Calculated properties

TaNb2Mn in Immm was studied in DFT-HSE06, where its calculated E_gap equals 0.00 eV.

Within DFT-HSE06, CdYZn4 in P6/mmm (lattice parameters set to MgYZn4 values) is found to have a calculated E_gap of 0.00 eV.

Within HISS+SOC, Ba2AlNbO6 in Fm-3m (at 3 GPa) is found to have a calculated E_gap of 5.22 eV.

Within DFT-HSE06, RbAcTe2 in P63/mmc is found to have a calculated E_gap of 2.62 eV.

BiSbTe2S in P2/m was studied in HSE06+D3(BJ), where its calculated E_gap equals 0.28 eV.

B5N4Sb in I-4 was studied in RS-DDH, where its calculated E_gap equals 3.58 eV.

NaAgCd4Ga2Se8 in Pm was studied in DFT-HSE06, where its calculated E_gap equals 1.73 eV.

Ti4Ru4C3N in I4mm was studied in rSCAN, where its calculated E_gap equals 0.00 eV.